Calculated properties

Q: What does r2SCAN+rVV10 give for a t-Hf0.5Zr0.5O2 (112) slab in vacuum (P42/nmc, 8 cation layers) (indexing basis (a, b, c) = (3.6, 3.6, 5.2) Å, interleaved Hf and Zr planes, ε_∥ = -3% (biaxial), both faces bare) (remark: not checked against measurements; the film left that phase as it relaxed, and what it became depends on the search)?
A: The distance between cation planes 1 and 2, counting inward from the surface (average of top and bottom faces) is 1.688 Å, the distance between cation planes 2 and 3, counting inward from the surface (average of top and bottom faces) is 2.006 Å, the distance between cation planes 3 and 4, counting inward from the surface (average of top and bottom faces) is 2.024 Å and the distance between cation planes 4 and 5, counting inward from the surface (average of top and bottom faces) is 1.947 Å.

Task: estimate the r2SCAN+rVV10 result for a Pca2_1 HfO2 (111) slab in vacuum (5 cation layers) (polar direction c, strained +1.5% along both in-plane directions, no surface passivation) (remark: not checked against measurements).
Answer: vertical distance from cation layer 1 to cation layer 2, counted from the surface with positive bound charge 2.890 Å, vertical distance from cation layer 2 to cation layer 3, counted from the surface with positive bound charge 2.917 Å, vertical distance from cation layer 3 to cation layer 4, counted from the surface with positive bound charge 2.912 Å and vertical distance from cation layer 4 to cation layer 5, counted from the surface with positive bound charge 2.897 Å

Task: estimate the r2SCAN+rVV10 result for a free-standing (100) film of 6 cation layers cut from monoclinic (P21/c) ZrO2 (with 1 × (O replaced by NH) on each face per 28 Å² cell) (remark: not checked against measurements).
Answer: distance between cation planes 1 and 2, counting inward from the surface (average of top and bottom faces) 2.143 Å, distance between cation planes 2 and 3, counting inward from the surface (average of top and bottom faces) 2.793 Å and distance between cation planes 3 and 4, counting inward from the surface (average of top and bottom faces) 2.256 Å

Task: estimate the r2SCAN+rVV10 result for a free-standing (100) film of 3 cation layers cut from body-centred tetragonal (P42/mnm) GaN (indexed with a = 5.5 Å, b = 5.5 Å, c = 3.2 Å, no adsorbates) (remark: not checked against measurements).
Answer: distance between cation planes 1 and 2, counting inward from the surface (average of top and bottom faces) 2.590 Å

Q: What does r2SCAN+rVV10 give for the 8-cation-layer free-standing (100) slab of NaCl-type MgO (Fm-3m) ((2×2) surface cell of 35 Å², 1 H2O adsorbed per side) (remark: not checked against measurements)?
A: The distance between cation planes 1 and 2, counting inward from the surface (average of top and bottom faces) is 2.081 Å, the distance between cation planes 2 and 3, counting inward from the surface (average of top and bottom faces) is 2.100 Å, the distance between cation planes 3 and 4, counting inward from the surface (average of top and bottom faces) is 2.092 Å and the distance between cation planes 4 and 5, counting inward from the surface (average of top and bottom faces) is 2.096 Å.

Q: What does r2SCAN+rVV10 give for a free-standing (001) film of 6 cation layers cut from θ (C2/m) Al2O3 (indexed on a 11.8 × 2.9 × 5.6 Å cell, 2×1 cell, with 1 NH3 taken up on each face per 34 Å² cell) (remark: not checked against measurements)?
A: The distance between cation planes 1 and 2, counting inward from the surface (average of top and bottom faces) is 2.618 Å, the distance between cation planes 2 and 3, counting inward from the surface (average of top and bottom faces) is 2.839 Å and the distance between cation planes 3 and 4, counting inward from the surface (average of top and bottom faces) is 2.605 Å.

Q: What does r2SCAN+rVV10 give for a free-standing (10-10) film of 6 cation layers cut from wurtzite (P63mc) ZnO (2×1 cell, with 2 × (O replaced by NH) on each face per 34 Å² cell) (remark: not checked against measurements)?
A: The distance between cation planes 1 and 2, counting inward from the surface (average of top and bottom faces) is 2.721 Å, the distance between cation planes 2 and 3, counting inward from the surface (average of top and bottom faces) is 2.784 Å and the distance between cation planes 3 and 4, counting inward from the surface (average of top and bottom faces) is 2.788 Å.

Task: estimate the r2SCAN+rVV10 result for a free-standing (111) film of 5 cation layers cut from brookite (Pbca) TiO2 (indexed on a 9.2 × 5.4 × 5.1 Å cell, bare) (remark: not checked against measurements).
Answer: distance between cation planes 1 and 2, counting inward from the surface (average of top and bottom faces) 3.442 Å and distance between cation planes 2 and 3, counting inward from the surface (average of top and bottom faces) 3.464 Å